HSE06 on r²SCAN geometries predicts that an In atom (bonded to 6 O; 2.71 Å from the defect) at interstitial H (charge +1; as a hydroxyl; nearest metals In at 2.4 Å, In at 2.6 Å, In at 2.7 Å, In at 2.7 Å and Ga at 2.9 Å) in amorphous In-Ga-O with In:Ga = 2:1 (remark: such values missed their lab check, which had only other elements; a learned potential made the glass) has a C_Q(¹¹⁵In) of -270 MHz. harmonic transition-state theory on r²SCAN+rVV10//rev-vdW-DF2 predicts that the dissociation of adsorbed CH2C(C)CCH into adsorbed CH2CC and adsorbed CHC on the Ru/Si-terminated (110) surface of CsCl-type RuSi (remark: the same calculation in rev-vdW-DF2 missed its lab check on barriers) has a log10 k_fwd (s⁻¹) at 200 °C of 0.9, a log10 k_fwd (s⁻¹) at 300 °C of 3.3, a log10 k_fwd (s⁻¹) at 400 °C of 4.9 and a lg(k_rev/s⁻¹) at 300 °C, site-normalised, unit coverages of 2.7. r²SCAN+rVV10 predicts that SiH2(NEt2)2 adsorbed on bare AlN(10-10) (coverage 0.59 per nm², intact) (remark: partly dissociated, with a bond stretched by over 18%) has an E_def,surf of 0.95 eV, an adsorbate contribution to the deformation energy of 4.92 eV, an interaction energy between the deformed adsorbate and the deformed surface of -10.40 eV and a nonlocal dispersion contribution to the adsorption energy of -0.87 eV. harmonic transition-state theory on r²SCAN+rVV10//rev-vdW-DF2 predicts that CHCN* dissociation into CH* and CN* on Ni(111) (remark: the same calculation in rev-vdW-DF2 missed its lab check on barriers) has a log10 k_fwd (s⁻¹) at 200 °C of 5.1, a log10 k_fwd (s⁻¹) at 300 °C of 6.5, a log10 k_fwd (s⁻¹) at 400 °C of 7.5 and a lg(k_rev/s⁻¹) at 300 °C, site-normalised, unit coverages of 3.7. r²SCAN+rVV10 predicts that a free-standing ZrO2 slab (parent phase: tetragonal P42/nmc, orientation: (100), cation layers: 8) (indexed on a 3.6 × 3.6 × 5.2 Å cell, with 1 × (O added as a peroxide) on each face per 37 Å² cell) (remark: not checked against measurements; it may have no barrier to the lower form; only metastable) has an effective coordination number in cation layer 1 from the surface, averaged over both faces of 5.7, an effective coordination number in cation layer 2 from the surface, averaged over both faces of 7.2, an effective coordination number in cation layer 3 from the surface, averaged over both faces of 7.0 and an effective coordination number in cation layer 4 from the surface, averaged over both faces of 6.8. a collision-limit estimate on CCSD(T)//PBE0-D3(BJ) gives the gas-phase reaction [ZnClI]2 → 2 ZnClI (remark: not checked against measurements) an upper-limit estimate of log10(k∞ / s⁻¹) at T = 200 °C of 6.9, an upper-limit estimate of log10(k∞ / s⁻¹) at T = 300 °C of 8.7 and an upper-limit estimate of log10(k∞ / s⁻¹) at T = 400 °C of 10.0. PBEsol on rescaled r²SCAN geometries predicts that a free-standing [110] nanowire (d = 0.98 nm) of RuAl intermetallic (space group Pm-3m, No. 221) (24 atoms per repeat, as Al12Ru12) (remark: not checked against measurements) has an energy ΔE above the bulk crystalline phase (T = 0 K) of 0.967 eV/atom and an excess energy normalized by the nominal surface area at 0 K of 2.87 J/m². LAK ΔSCF on r²SCAN geometries predicts that the O atom (of those within 4 Å) whose 1s level changes most at an O vacancy (charge +2) in amorphous In-Ga-Zn-O (In:Ga:Zn = 4:2:3) (remark: not checked against measurements; a learned potential made the glass; some sites aren't minima in HSE06; some sites include a lasting rearrangement of the glass) has a site-to-site variation (1σ) in the O 1s core-level shift across 21 sites of 0.58 eV. CCSD(T)//ωB97X-D3(BJ) predicts that the gas-phase dissociative electron attachment e⁻ + CH2ClI → CH2I + Cl⁻ (remark: not checked against measurements) has a 0 K thermochemical threshold energy of -0.21 eV. RPBE gives B at the Σ7 (321)[-111] symmetric tilt grain boundary in fcc Rh (one solute atom per 0.81 nm²) (remark: the same calculation in r2SCAN missed its lab check) a solute binding energy at the most stable site relative to an interstitial site in bulk Rh, negative if bound of -0.93 eV. transition-state theory on PBE0-D3(BJ) gives the gas-phase reaction InCl3 + H2S → InCl2(SH) + HCl (remark: not checked against measurements; the saddle lies below the separated products; the barrier from the reactants' complex may be much higher) a log10(k_obs/s⁻¹) under pseudo-first-order conditions, 100 Pa co-reactant, 200 °C of 4.1, a log10(k_obs/s⁻¹) under pseudo-first-order conditions, 100 Pa co-reactant, 300 °C of 3.9 and a log10(k_obs/s⁻¹) under pseudo-first-order conditions, 100 Pa co-reactant, 400 °C of 3.7. DFT-HSE06 predicts that an adatom of H on free-standing monolayer WSe2 (2H) under 4% biaxial tension (remark: depends on the cell's size; the same atoms are lower as another defect; such values missed their lab check) has a trap level Et − Ev (+/0) of 0.90 eV, a trap depth Ec − Et (+/0) of 0.58 eV, a defect level ε(+1/0) with respect to the vacuum level of -4.69 eV, a trap level Et − Ev (0/-) of 1.57 eV, a trap depth Ec − Et (0/-) of -0.09 eV and a defect level ε(0/-1) with respect to the vacuum level of -4.02 eV.